{"formula": "intermetallic Sr2CaNi9", "sg": "R3m, No. 160", "xc": "r²SCAN", "volume [Å³ per atom]": 15}
{"formula": "Al6PAs3Sb2", "sg": "Pm, No. 6", "case": "neutral V_As center (site 2 of 3), supercell of 24 atoms", "xc": "r²SCAN", "remark": "doubtful", "net spin moment of the cell [μB]": 0.333, "largest spin moment on one atom [μB]": 0.043}
{"formula": "CdSeO4", "sg": "Pmn2_1, No. 31", "case": "(100) surface plane, 9.9 Å thick film", "xc": "PBEsol", "ionization potential [eV]": 7.9}
{"formula": "GdRhSi", "sg": "Pnma", "case": "(110) surface, 3.7 Å film", "xc": "HISS", "net moment [μB per atom]": 2.4}
{"formula": "Zn3Mg2S4Se", "sg": "Imm2, No. 44", "xc": "PBEsol", "shear modulus (Hill average) [GPa]": 24.63, "Young's modulus (Hill average) [GPa]": 65.80, "Poisson's ratio (Hill average)": 0.336, "longitudinal speed of sound in a polycrystal [km/s]": 5.294, "transverse speed of sound in a polycrystal [km/s]": 2.633}
{"formula": "strontium gallium oxide SrGa2O4", "sg": "Fd-3m, No. 227", "xc": "PBEsol", "energy of formation [eV per atom]": -2.1}
{"formula": "magnesium lead tin selenide Mg2PbSnSe4", "sg": "Pmm2, No. 25", "case": "neutral V_Se center (site 2 of 4), supercell of 32 atoms", "xc": "HSE06", "calculated widest gap near the Fermi level [eV]": 0.709, "calculated gap between filled and empty levels [eV]": 0.709}
{"formula": "β1-UK2F6", "case": "neutral V_F center (5-fold site), supercell of 27 atoms", "xc": "r²SCAN", "net spin moment of the cell [μB]": 7, "largest spin moment on one atom [μB]": 2.302}
{"formula": "Sr8Cd2In2Sn3Si", "sg": "Fmm2", "xc": "r²SCAN", "calculated band gap [eV]": 0.0}
{"formula": "intermetallic MgZrCo", "sg": "Cmcm, No. 63", "xc": "HSE06", "calculated band gap [eV]": 0.0}
{"formula": "intermetallic Ni3InAl2", "case": "(110) film, ca. 8 Å thick, in the ordered crystal's own setting", "xc": "r2SCAN-L", "work function [eV]": 4.6}
{"formula": "intermetallic ScTiIrNi", "sg": "F-43m, No. 216", "case": "(110) surface plane, 6.6 Å thick film", "xc": "PBEsol", "surface energy [J/m²]": 1.7}